Calculated properties

When V2Sm5O12 in C2/m, monoclinic is calculated with r²SCAN+U shifted to the HSE06 gap, the index of refraction for b-polarized light (589 nm) is 1.09, the real part of the refractive index for E ∥ c at 589 nm is 2.18 and the refractive index at 589 nm normal to the bc plane is 2.42.
When GaBF4 in Pnma is calculated with r²SCAN shifted to the HSE06 gap, the na(589 nm) is 1.58, the index of refraction for b-polarized light (589 nm) is 1.58 and the real part of the refractive index for E ∥ c at 589 nm is 1.57.
We ran r²SCAN+rVV10 shifted to the HSE06 gap on CdTl2GeSe4 in I-42m, tetragonal and found that its n(E ⊥ c) at 589 nm is 3.56 and its real part of the refractive index for E ∥ c at 589 nm is 3.41.
We ran r²SCAN+rVV10 shifted to the HSE06 gap on Ge2Se3S in Cm, monoclinic and found that its index of refraction at 589 nm for light polarized 48° from the c-axis is 2.37, its 589 nm refractive index along an indicatrix axis inclined at 13° to a is 2.49 and its index of refraction for b-polarized light (589 nm) is 2.76.
We ran r²SCAN shifted to the HSE06 gap on Pd2CuF6 in P4_2/mnm, tetragonal and found that its n(E ⊥ c) at 589 nm is 1.87 and its real part of the refractive index for E ∥ c at 589 nm is 1.85.
When C26H32N8O6S2 in P-1 is calculated with r²SCAN+rVV10 shifted to the HSE06 gap, the index of refraction at 589 nm for light polarized 16° from the c-axis is 1.66, the index of refraction at 589 nm along a principal axis tilted 34° from b is 1.74 and the 589 nm refractive index along an indicatrix axis inclined at 28° to a is 1.85.
We ran r²SCAN+rVV10 shifted to the HSE06 gap on RbKNiH6 in P3m1 and found that its n(E ⊥ c) at 589 nm is 1.87 and its real part of the refractive index for E ∥ c at 589 nm is 1.82.
When C24H22Br6N4O2Pt in P-1, triclinic is calculated with r²SCAN+rVV10 shifted to the HSE06 gap, the 589 nm refractive index along an indicatrix axis inclined at 35° to a is 1.84, the index of refraction at 589 nm along a principal axis tilted 25° from b is 2.16 and the index of refraction at 589 nm for light polarized 17° from the c-axis is 2.33.
When PdP2O7 in P2_1/c, monoclinic is calculated with r²SCAN shifted to the HSE06 gap, the refractive index at 589 nm nearly normal to the bc plane is 2.10, the index of refraction for b-polarized light (589 nm) is 2.32 and the index of refraction at 589 nm for light polarized 10° from the c-axis is 2.40.
When KNaMgH4 in Cmcm is calculated with r²SCAN shifted to the HSE06 gap, the na(589 nm) is 1.76, the index of refraction for b-polarized light (589 nm) is 1.77 and the real part of the refractive index for E ∥ c at 589 nm is 1.76.
When PaSnI6 in C2/m is calculated with r²SCAN+rVV10 shifted to the HSE06 gap, the index of refraction for b-polarized light (589 nm) is 2.15, the index of refraction at 589 nm for light polarized 44° from the c-axis is 2.28 and the 589 nm refractive index along an indicatrix axis inclined at 25° to a is 2.30.
When CaC2 in R-3m is calculated with r²SCAN shifted to the HSE06 gap, the n(E ⊥ c) at 589 nm is 1.82 and the real part of the refractive index for E ∥ c at 589 nm is 2.24. In experiments on CaC2 (tetragonal, I4/mmm), the refractive index is 1.75 (at 589 nm, 298 K).
We ran r²SCAN+U shifted to the HSE06 gap on CrGa3Cd2O8 in R-3m, rhombohedral and found that its n(E ⊥ c) at 589 nm is 2.00 and its real part of the refractive index for E ∥ c at 589 nm is 2.04.
We ran r²SCAN+rVV10 shifted to the HSE06 gap on C6H9BrN2O6P2 in P-1 and found that its refractive index at 589 nm nearly normal to the bc plane is 1.57, its index of refraction at 589 nm for light polarized 23° from the c-axis is 1.74 and its index of refraction at 589 nm along a principal axis tilted 37° from b is 1.95.
When YTl3I6 in C2, monoclinic is calculated with r²SCAN+rVV10 shifted to the HSE06 gap, the index of refraction at 589 nm for light polarized 35° from the c-axis is 2.25, the 589 nm refractive index along an indicatrix axis inclined at 13° to a is 2.35 and the index of refraction for b-polarized light (589 nm) is 2.38.
When PuRaF6 in R-3m, rhombohedral is calculated with r²SCAN shifted to the HSE06 gap, the n(E ⊥ c) at 589 nm is 1.37 and the real part of the refractive index for E ∥ c at 589 nm is 1.38.
When WMnO3F2 in Cmcm, orthorhombic is calculated with r²SCAN+U shifted to the HSE06 gap, the na(589 nm) is 1.94, the index of refraction for b-polarized light (589 nm) is 1.89 and the real part of the refractive index for E ∥ c at 589 nm is 1.99.
We ran r²SCAN+rVV10 shifted to the HSE06 gap on Au4RbCsP2 in I-4m2, tetragonal and found that its n(E ⊥ c) at 589 nm is 3.75 and its real part of the refractive index for E ∥ c at 589 nm is 6.02.
We ran r²SCAN+rVV10 shifted to the HSE06 gap on K2FeSe2 in Ibam and found that its na(589 nm) is 2.20, its index of refraction for b-polarized light (589 nm) is 2.21 and its real part of the refractive index for E ∥ c at 589 nm is 1.26.
When Cu5YS4 in Immm, orthorhombic is calculated with r²SCAN shifted to the HSE06 gap, the na(589 nm) is 3.33, the index of refraction for b-polarized light (589 nm) is 3.40 and the real part of the refractive index for E ∥ c at 589 nm is 3.09.
When BiAu5S4 in P-1 is calculated with r²SCAN shifted to the HSE06 gap, the index of refraction at 589 nm for light polarized 24° from the c-axis is 3.53, the 589 nm refractive index along an indicatrix axis inclined at 34° to a is 3.70 and the index of refraction at 589 nm along a principal axis tilted 34° from b is 4.02.
We ran r²SCAN+rVV10 shifted to the HSE06 gap on C12H12N2O4S2 in C2/c, monoclinic and found that its 589 nm refractive index along an indicatrix axis inclined at 28° to a is 1.60, its index of refraction at 589 nm for light polarized 35° from the c-axis is 1.93 and its index of refraction for b-polarized light (589 nm) is 2.08.
When BiYTe3 in P2_1/m, monoclinic is calculated with r²SCAN+rVV10 shifted to the HSE06 gap, the 589 nm refractive index along an indicatrix axis inclined at 21° to a is 4.31, the index of refraction at 589 nm for light polarized 33° from the c-axis is 4.90 and the index of refraction for b-polarized light (589 nm) is 4.89.
When TiMgAg2Se4 in I-4, tetragonal is calculated with r²SCAN+rVV10 shifted to the HSE06 gap, the n(E ⊥ c) at 589 nm is 3.13 and the real part of the refractive index for E ∥ c at 589 nm is 3.04.
We ran r²SCAN shifted to the HSE06 gap with spin–orbit coupling on Bi2HgK2Cs2 in R-3m, rhombohedral and found that its n(E ⊥ c) at 589 nm is 2.59 and its real part of the refractive index for E ∥ c at 589 nm is 4.28.
When WBr2Cl2 in C2/m, monoclinic is calculated with r²SCAN+U+rVV10 shifted to the HSE06 gap, the 589 nm refractive index along an indicatrix axis inclined at 34° to a is 2.24, the index of refraction at 589 nm for light polarized 35° from the c-axis is 2.65 and the index of refraction for b-polarized light (589 nm) is 2.81.
When C13H13N3OS in P2_1, monoclinic is calculated with r²SCAN+rVV10 shifted to the HSE06 gap, the 589 nm refractive index along an indicatrix axis inclined at 17° to a is 2.04, the index of refraction at 589 nm for light polarized 19° from the c-axis is 2.25 and the index of refraction for b-polarized light (589 nm) is 2.25.
When C11H10ClNO2S in P-1, triclinic is calculated with r²SCAN+rVV10 shifted to the HSE06 gap, the index of refraction at 589 nm along a principal axis tilted 34° from b is 1.59, the index of refraction at 589 nm for light polarized 28° from the c-axis is 1.82 and the 589 nm refractive index along an indicatrix axis inclined at 38° to a is 1.95.
When LaNaPo2 in R-3m, rhombohedral is calculated with r²SCAN shifted to the HSE06 gap with spin–orbit coupling, the n(E ⊥ c) at 589 nm is 4.27 and the real part of the refractive index for E ∥ c at 589 nm is 3.56.
When MnLiRbI4 in I-4, tetragonal is calculated with r²SCAN+U+rVV10 shifted to the HSE06 gap, the n(E ⊥ c) at 589 nm is 1.92 and the real part of the refractive index for E ∥ c at 589 nm is 1.81.
When Gd2PuO6 in P-3m1 is calculated with r²SCAN shifted to the HSE06 gap, the n(E ⊥ c) at 589 nm is 2.82 and the real part of the refractive index for E ∥ c at 589 nm is 2.81.
When SrMo2O2(P2O7)2 in P21/c is calculated with r²SCAN+U shifted to the HSE06 gap, the index of refraction at 589 nm for light polarized 20° from the c-axis is 1.80, the index of refraction for b-polarized light (589 nm) is 1.85 and the 589 nm refractive index along an indicatrix axis inclined at 20° to a is 1.95.